| compound | case | functional | remark | result |
|---|---|---|---|---|
| Ru_2 cluster on 1L-MoTe₂ | lowest-energy structure found, unreacted with the surface | PBEsol | the same calculation in r2SCAN+rVV10 missed its lab check; rests on an intact structure that is metastable against reacting with the surface; a cluster changed between flat and heaped in this method; the flat form isn't level | energy per atom relative to the bulk metal 3.92 eV; binding energy per atom against free atoms (positive if bound) 3.84 eV |
| second intermediate in the aqueous oxidation of the Si-Si bond of Si(OH)3-SiH2BH3⁻ (a cluster model of boron-doped silicon) by peracetic acid | 3 further explicit waters, etchant at 1 mol/L, multistep oxidation; at this point: adduct | ωB97M-V/SMD//B3LYP-D4 | - | Si-Si Wiberg bond order (bond to the leaving group) 0.88; intrinsic atomic orbital charge on the central Si 1.44 e; intrinsic atomic orbital charge on the leaving Si 0.28 e |